Calculations on orthorhombic Zr2TiN in Immm, no. 71 with GGA-PBEsol yield a volume per atom of 16.5 A^3/atom.
Calculations on LiVOsPb in F-43m with PBEsol+DMFT yield a largest persistent d-electron local moment in the paramagnet of 0.095 μ_B and a largest instantaneous d-shell magnetic moment of 1.874 μ_B.
With r²SCAN, we obtain for an Ag-for-Mg substitution in tetragonal Mg2YPt9 in P4/mmm, no. 123 (substitution level 1/4) a density of states within about 0.4 eV of the Fermi energy of 0.769 states/eV per atom.
With HSE, we obtain for tetragonal CaY4Pt5 in P4/mmm, no. 123 a density of states within about 0.2 eV of the Fermi energy of 0.407 states/eV per atom.